{"formula": "SnSc₆MgN₈", "sg": "P4̄2m", "case": "S replacing N (next to 1 Mg and 3 Sc), 1 in 16", "xc": "r²SCAN", "unit-cell edge length a [Å]": 4.943, "c-axis length [Å]": 9.753, "average of the 4 shortest interatomic distances from the doping site [Å]": 2.428, "ΔV/V (per-atom volumes) [%]": 3.412}
{"formula": "AlW₂Ti₂C₃", "sg": "P6₃mc", "xc": "r²SCAN", "unit-cell edge length a [Å]": 3.030, "c-axis length [Å]": 23.70}
{"formula": "Ni2GeO4", "sg": "Fd-3m", "case": "Au substituting for Ni, 1 in 8", "xc": "r²SCAN", "unit-cell edge length a [Å]": 8.323, "average of the 6 shortest interatomic distances from the doping site [Å]": 2.264, "ΔV/V (per-atom volumes) [%]": 3.696}
{"formula": "PtCoSr₂O₆", "sg": "I4/m", "xc": "GGA-PBEsol", "unit-cell edge length a [Å]": 5.246, "c-axis length [Å]": 8.500, "density ρ [g/cc]": 7.458, "mean nearest-neighbor separation [Å]": 2.034, "minimum distance between any two atoms [Å]": 1.838}
{"formula": "BaP₃", "sg": "P2₁/c", "case": "K replacing Ba, 1 in 8", "xc": "r²SCAN", "unit-cell edge length a [Å]": 6.559, "lattice parameter b [Å]": 7.749, "c-axis length [Å]": 8.254, "average of the 10 shortest interatomic distances from the doping site [Å]": 3.438, "ΔV/V (per-atom volumes) [%]": -0.297}
{"formula": "Al₅CoFe₄", "sg": "P4/mmm", "xc": "GGA-PBEsol", "unit-cell edge length a [Å]": 2.840, "c-axis length [Å]": 14.21}
{"formula": "SnMgPAs", "sg": "I2₁2₁2₁", "case": "Bi replacing Sn, 1 in 8", "xc": "r²SCAN", "unit-cell edge length a [Å]": 5.965, "lattice parameter b [Å]": 6.043, "c-axis length [Å]": 11.81, "average of the 4 shortest interatomic distances from the doping site [Å]": 2.744, "ΔV/V (per-atom volumes) [%]": 1.245}
{"formula": "Al₆Cu₂CoRu", "sg": "P3m1", "xc": "r²SCAN", "unit-cell edge length a [Å]": 4.097, "c-axis length [Å]": 9.978, "density ρ [g/cc]": 5.141, "mean nearest-neighbor separation [Å]": 2.435, "minimum distance between any two atoms [Å]": 2.407}
{"formula": "In₃Ir₂", "sg": "P3̄m1", "xc": "r²SCAN", "unit-cell edge length a [Å]": 4.509, "c-axis length [Å]": 5.518, "density ρ [g/cc]": 12.46, "mean nearest-neighbor separation [Å]": 2.725, "minimum distance between any two atoms [Å]": 2.724}
{"formula": "α-Ta₂C", "case": "Ir replacing Ta, 1 in 18", "xc": "r²SCAN", "unit-cell edge length a [Å]": 3.104, "c-axis length [Å]": 4.912, "average of the 3 shortest interatomic distances from the doping site [Å]": 2.234, "ΔV/V (per-atom volumes) [%]": -0.995}
{"formula": "Ta2NbWC3", "sg": "R3m", "xc": "r²SCAN", "unit-cell edge length a [Å]": 3.105, "c-axis length [Å]": 30.25, "density ρ [g/cc]": 13.30, "mean nearest-neighbor separation [Å]": 2.174, "minimum distance between any two atoms [Å]": 2.093}
{"formula": "Ga₅InAg", "sg": "P4/mmm", "case": "Pd replacing Ag, 1 in 8", "xc": "r²SCAN", "unit-cell edge length a [Å]": 4.067, "c-axis length [Å]": 8.257, "average of the 12 shortest interatomic distances from the doping site [Å]": 2.809, "ΔV/V (per-atom volumes) [%]": -0.765}
{"formula": "AlV₈Nb₃", "sg": "P3m1", "case": "Ti replacing vanadium (site 2 of 4), 1 in 24", "xc": "r²SCAN", "unit-cell edge length a [Å]": 5.008, "c-axis length [Å]": 8.248, "average of the 6 shortest interatomic distances from the doping site [Å]": 2.580, "ΔV/V (per-atom volumes) [%]": 0.613}
{"formula": "AlV₄C₂", "sg": "Cmcm", "case": "B replacing C, 1 in 12", "xc": "r²SCAN", "unit-cell edge length a [Å]": 3.041, "lattice parameter b [Å]": 9.919, "c-axis length [Å]": 10.51, "average of the 6 shortest interatomic distances from the doping site [Å]": 2.100, "ΔV/V (per-atom volumes) [%]": 0.518}
{"formula": "Sc₃Te₂Se₂", "sg": "P1̄", "case": "Y replacing Sc (next to 3 Se and 3 Te), 1 in 12", "xc": "r²SCAN", "unit-cell edge length a [Å]": 3.949, "lattice parameter b [Å]": 6.850, "c-axis length [Å]": 7.064, "average of the 6 shortest interatomic distances from the doping site [Å]": 2.924, "ΔV/V (per-atom volumes) [%]": 1.445}
{"formula": "Co₆CaAs₄", "sg": "P6̄m2", "case": "Fe replacing Co (11-fold site), 1 in 18", "xc": "r²SCAN", "unit-cell edge length a [Å]": 6.800, "c-axis length [Å]": 3.701, "average of the 11 shortest interatomic distances from the doping site [Å]": 2.634, "ΔV/V (per-atom volumes) [%]": 3.722}
{"formula": "ZnLa₂BaO₅", "sg": "I4/mcm", "case": "Cd replacing Zn, 1 in 4", "xc": "r²SCAN", "unit-cell edge length a [Å]": 6.914, "c-axis length [Å]": 11.77, "average of the 4 shortest interatomic distances from the doping site [Å]": 2.108, "ΔV/V (per-atom volumes) [%]": 1.829}
{"formula": "Sn₃TiS₅Se₃", "sg": "Pm", "case": "Sc replacing Ti, 1 in 4", "xc": "r2SCAN+D3(BJ)", "unit-cell edge length a [Å]": 6.433, "lattice parameter b [Å]": 3.685, "c-axis length [Å]": 11.79, "average of the 6 shortest interatomic distances from the doping site [Å]": 2.618, "ΔV/V (per-atom volumes) [%]": -0.652}
{"formula": "NaBiTi2O6", "sg": "P4mm", "case": "Ge substituting for Bi, 1 in 4", "xc": "r²SCAN", "unit-cell edge length a [Å]": 5.343, "c-axis length [Å]": 4.457, "average of the 4 shortest interatomic distances from the doping site [Å]": 1.902, "ΔV/V (per-atom volumes) [%]": 0.681}
{"formula": "CdI2-type SiS2", "sg": "P-3m1", "xc": "r2SCAN+D3(BJ)", "unit-cell edge length a [Å]": 3.275, "c-axis length [Å]": 5.850}
{"formula": "Ba₄PoI₄", "sg": "C2/m", "xc": "r²SCAN", "unit-cell edge length a [Å]": 16.17, "lattice parameter b [Å]": 4.998, "c-axis length [Å]": 12.24, "density ρ [g/cc]": 4.903, "mean nearest-neighbor separation [Å]": 3.481, "lattice angle β of the conventional cell [deg]": 119.9}
{"formula": "AlGaIn₂Sb₄", "sg": "Pm", "xc": "r²SCAN", "unit-cell edge length a [Å]": 7.782, "lattice parameter b [Å]": 4.493, "c-axis length [Å]": 14.92}
{"formula": "Al₈Cu₄U", "sg": "I4/mmm", "case": "Fe replacing Cu, 1 in 8", "xc": "GGA-PBEsol", "remark": "doubtful", "unit-cell edge length a [Å]": 8.693, "c-axis length [Å]": 5.071, "average of the 10 shortest interatomic distances from the doping site [Å]": 2.545, "ΔV/V (per-atom volumes) [%]": -0.971}
{"formula": "ordered Mg₀.₂Zn₀.₈O", "sg": "Immm", "xc": "HSE06", "unit-cell edge length a [Å]": 3.015, "lattice parameter b [Å]": 4.258, "c-axis length [Å]": 15.06}
{"formula": "perovskite CuSeO₃", "case": "Te replacing Se, 25% Te", "xc": "r²SCAN", "unit-cell edge length a [Å]": 6.059, "lattice parameter b [Å]": 7.246, "c-axis length [Å]": 5.452, "average of the 3 shortest interatomic distances from the doping site [Å]": 1.897, "ΔV/V (per-atom volumes) [%]": 2.129}
{"formula": "Rb2CdSbH", "sg": "P21/m", "case": "Al substituting for Cd, 1 in 6", "xc": "HSE06", "unit-cell edge length a [Å]": 7.514, "lattice parameter b [Å]": 4.715, "c-axis length [Å]": 10.69, "average distance from the dopant site to its nearest neighbor [Å]": 1.681, "ΔV/V (per-atom volumes) [%]": 0.635}
{"formula": "MgCo2P2", "sg": "I4/mmm", "case": "Pd substituting for Co, 1 in 10", "xc": "r²SCAN", "unit-cell edge length a [Å]": 3.768, "c-axis length [Å]": 9.049, "average of the 4 shortest interatomic distances from the doping site [Å]": 2.358, "ΔV/V (per-atom volumes) [%]": 2.596}
{"formula": "enargite-type Cu₃PS₄", "case": "Sc replacing Cu (site 1 of 2), 1 in 12", "xc": "r²SCAN", "unit-cell edge length a [Å]": 7.315, "lattice parameter b [Å]": 6.187, "c-axis length [Å]": 6.231, "average of the 4 shortest interatomic distances from the doping site [Å]": 2.489, "ΔV/V (per-atom volumes) [%]": 2.983}
{"formula": "Ni₉La₂Si", "sg": "Cmmm", "xc": "r²SCAN", "unit-cell edge length a [Å]": 5.081, "lattice parameter b [Å]": 8.369, "c-axis length [Å]": 7.895}
{"formula": "PtRu", "sg": "C2/m", "case": "Zn replacing Pt, 1 in 18", "xc": "r²SCAN", "unit-cell edge length a [Å]": 4.707, "lattice parameter b [Å]": 2.719, "c-axis length [Å]": 9.132, "average of the 12 shortest interatomic distances from the doping site [Å]": 2.753, "ΔV/V (per-atom volumes) [%]": -0.355}
{"formula": "WCa₂SrN₄", "sg": "Pmn2₁", "case": "Ba replacing Sr, 1 in 4", "xc": "r²SCAN", "unit-cell edge length a [Å]": 7.814, "lattice parameter b [Å]": 6.433, "c-axis length [Å]": 5.653, "average of the 5 shortest interatomic distances from the doping site [Å]": 2.780, "ΔV/V (per-atom volumes) [%]": 1.403}
{"formula": "Nb₂PN", "sg": "P6₃/mmc", "case": "Se replacing P, 25% Se", "xc": "GGA-PBEsol", "unit-cell edge length a [Å]": 3.272, "c-axis length [Å]": 11.55, "average of the 6 shortest interatomic distances from the doping site [Å]": 2.743, "ΔV/V (per-atom volumes) [%]": 2.342}